r²SCAN gives the point defect v_N[0] in TiBe5N4 (Pmma) a change of the net moment by a vacancy of 1 μB. r2SCAN+rVV10 gives PtGe2Te2I4(0001) surface (P-3m1) an ionization energy of 4.72 eV. r²SCAN gives Sn2ZnMgAs4 (I-4) a formation energy of -0.33 eV/atom. r²SCAN gives Au2CdO4 (Fddd) a formation energy of -0.42 eV/atom. r²SCAN predicts that ZrCuRbS3 (Cmcm) has a volume of 22.7 Å³/atom. r²SCAN gives the (31-2) surface of NiSn (C2/m) (no spin) a work function of 4.61 eV. r²SCAN predicts that VHgAgO4(112) surface (P2_1/c) has a surface energy of 0.47 J/m2. r²SCAN gives Ti3La2O9 (Cm) a shear modulus of 87 GPa and a Young's modulus of 225 GPa. r²SCAN predicts that a (001) slab of FeAl (iron monoaluminide) (Imma) has a work function of 4.46 eV. GGA-PBEsol gives Co2GaGe2 (P-3m1) a bulk modulus of 155 GPa. r²SCAN predicts that CrBa3N3 (P6_3/m) has a density of 5.12 g/cm³, an energy above competing phases of -44 meV/atom and a cohesive energy of 4.36 eV/atom. the study of adsorption in HSE06+D4 (starting from r2SCAN's structures) gives Cu2SiSe2S(010) surface (Cc) (slab: large) (remark: at this coverage) an adsorption energy of H by HSE06+D4 of 0.15 eV. r2SCAN+U+rVV10 predicts that a (100) slab of CuGeO3 (copper germanate) (C2/m) (another cut of the same face) has a surface energy of 0.36 J/m2. r2SCAN+rVV10 gives Ta2Al3Gd4TlO16 (Pc) a volume of 12.0 Å³/atom. GGA-PBEsol predicts that KSbS2 (P2/c) has a bulk modulus of 26 GPa. RPA, on RPBE's structures gives Ir2CoTa(112) surface (P4/mmm) (sites: 1) an adsorption energy of H in the RPA of -0.87 eV. r²SCAN predicts that Ti2KO2N (P-3m1) has a formation energy of -2.40 eV/atom. r2SCAN+rVV10 predicts that AlCdLiF6 (P6_322) has a volume of 11.2 Å³/atom. r²SCAN predicts that Sr2LuGaSe5 (Cmc21) has a bulk modulus of 43 GPa. r²SCAN predicts that PdRb2Si5S12 (P4/nbm) has a formation energy of -0.90 eV/atom. r²SCAN predicts that InScLi2O4 (I-4m2) has a shear modulus of 68 GPa and a Young's modulus of 170 GPa. r²SCAN gives W3Ba4O12(0001) surface (R-3m) an adsorption energy of whole H2 in r2SCAN of -0.10 eV. r²SCAN predicts that LiLaSiO4 (lithium lanthanum orthosilicate) (Pnma) has a volume of 12.2 Å³/atom. HSE predicts that Mn11ScGe11O36B (P1) has a formation energy of -1.94 eV/atom. r2SCAN+rVV10 gives Sr3PbTeSe3 (Pm-3m) a bulk modulus of 45 GPa. HSE06, as a correction to r2SCAN+rVV10 predicts that the (10-11) surface of Rb3Na2CuSb2 (R-3m) has an ionisation energy by HSE06 at the most stable face of 1.90 eV and an electron affinity by HSE06 of 0.44 eV. r²SCAN predicts that AlRe5CrV3 (I4/mmm) has a density of 14.11 g/cm³, a cohesive energy of 6.16 eV/atom and a states at Fermi level of 0.412 per eV per atom. r²SCAN gives RuNi4Y(201) surface (Cmmm) a work function of 4.09 eV. r²SCAN predicts that Nb16N17 (Pmm2) has a shear modulus of 208 GPa and a Young's modulus of 509 GPa. r2SCAN+rVV10 gives In2Hf4C3 (P-3m1) a theoretical band gap of 0.00 eV. r²SCAN gives AlCuPt3(131) surface (Cmcm) a surface energy of 1.85 J/m2. r²SCAN gives MoMgB4 (Cmcm) a bulk modulus of 236 GPa.